DFT results

SiGe₅C₆ [P31m, No. 157], B_{C} (site 2 of 3), 1 of 18 replaced | r2SCAN | a 5.550 Å | c-axis length 5.291 Å | avg. dopant–NN distance (4 neighbors) 1.997 Å | atomic volume change ΔΩ/Ω0 0.988 %
HgSnSeTe [Pm, No. 6], biaxially strained by -1.6% in the (100) plane (tetragonal {100}) | rVV10 | a 4.419 Å | cell length b 4.261 Å | c-axis length 12.33 Å